Calculated properties

We ran PET-MAD-S 1.6+D3(BJ) (machine-learned potential) on a 2D form of SnSSe [Cm] (2 ML) and found that its cleavage energy is 0.30 J/m2. When the (110) surface of TaNb3 [Fm-3m] (4.6 Å film) is calculated with GGA-PBE, the density of states within about 0.2 eV of the Fermi level is 1.286 states/eV per atom. We ran GGA-PBEsol on the neutral N self-interstitial in tungsten mononitride (WN) [P6₃/mmc] (N-rich environment, 32 atoms per supercell) and found that its formation energy is 5.02 eV. We ran GGA-PBEsol on SiGe [P3m1] and found that its lattice constant a is 3.924 Å and its lattice constant c is 12.85 Å. We ran GGA-PBE on the (110) surface of Zr2PdZn [P4/mmm] (4.8 Å film) (remark: doubtful: it includes the strain energy of another functional's geometry) and found that its surface energy is 1.56 J/m2. We ran HSE03 on a 2D form of ordered Sn₀.₅Ge₀.₅SSe [P2/m] (2 ML) and found that its theoretical band gap is 0.73 eV. We ran GGA-PBEsol on Fe₄Mn₃ [R3̄m] and found that its density of states within about 0.2 eV of the Fermi level is 1.073 states/eV per atom, its spin polarisation near the Fermi level is 43.11 % and its largest spin moment on one atom is 2.122 μB. We ran GGA-PBEsol on the (110) surface of CoAl3 [P4/mmm] (7.8 Å film) (remark: doubtful) and found that its density of states within about 0.2 eV of the Fermi level is 0.707 states/eV per atom. We ran GGA-PBEsol on W incorporated on the Hf sublattice in ordered Hf₀.₂₅Zr₀.₇₅ [P6₃/mmc] (substitution level 1/6) and found that its substitution energy is 1.42 eV. We ran PET-OMat-S (machine-learned potential) on the neutral Li interstitial in diamond (carbon) (32-atom supercell, referenced to the pure elements) and found that its formation energy is 4.28 eV. When a neutral In-on-Al antisite in AlInGa2O6 [R3] (40-atom cell) is calculated with r²SCAN, the theoretical widest gap near the Fermi level is 3.342 eV and the theoretical gap between filled and empty levels is 3.342 eV. We ran HSE on a (112̄0)-oriented Al₂InYN₄ surface [R3m] (film 7.8 angstroms in thickness) and found that its theoretical band gap is 1.75 eV. We ran PBE0@PBE on HfZrO4 [P21/c] and found that its theoretical smallest direct gap is 6.346 eV. When a (100)-oriented VTiO₄ surface [I4̄m2] (film 3.7 angstroms in thickness) is calculated with GGA-PBEsol, the surface energy is 0.53 J/m2. We ran GGA-PBEsol on the (010) surface of Cd5HgSe3Te3 [Cm] (20.0 Å film) and found that its surface energy is 0.28 J/m2. We ran PBE+D3(BJ) on W₃S₅Te [Cm] and found that its lattice constant a is 5.548 Å, its lattice constant b is 9.605 Å, its lattice constant c is 6.547 Å, its density is 8.313 g/cm³, its mean distance to the nearest neighbour is 2.441 Å and its β of the conventional cell is 106.0 °. Experiment gives BP (F-43m) a band gap of 2.0 eV (adamantine, 300 K). When zincblende boron phosphide is calculated with GW (G₀W₀@PBE), the theoretical band gap is 1.97 eV. When Pb incorporated on the In sublattice (site 4 of 6) in ordered In₀.₇₅Ga₀.₂₅Se₀.₆₂₅S₀.₃₇₅ [P3m1] (Pb doping level: 16.7%) is calculated with PBE+D3(BJ), the lattice constant a is 3.903 Å, the lattice constant c is 32.59 Å, the mean distance from the doped site to its 4 nearest neighbours is 2.829 Å and the change in volume per atom is 0.231 %. We ran TPSS on Bi substituting for Sn in rock-salt SnSb [Fm-3m] (1 in 16) (remark: doubtful) and found that its substitution energy is 0.12 eV. When a (112̄0)-oriented MgCaGe₂Si₂ surface [R3m] (film 3.8 angstroms in thickness) is calculated with r²SCAN, the ionization energy is 4.08 eV. We ran GGA-PBEsol on ordered Hf₀.₅Ti₀.₅ [Cm] and found that its lattice constant a is 10.93 Å, its lattice constant b is 3.058 Å, its lattice constant c is 7.116 Å, its density is 9.772 g/cm³, its mean distance to the nearest neighbour is 2.931 Å and its β of the conventional cell is 104.0 °. When a (001)-oriented rocksalt magnesium telluride surface (film 14.9 angstroms in thickness) is calculated with DFT-LDA, the ionization energy is 5.12 eV. When Se incorporated on the S sublattice in a sheet of tantalum disulfide (TaS₂) (substitution level 1/24) is calculated with GGA-PBEsol, the density of states within about 0.4 eV of the Fermi level is 0.438 states/eV per atom. When a neutral He interstitial in Si6Ge5C [Cm] (36-atom cell, from the pure elements) is calculated with r²SCAN, the formation energy is 1.24 eV.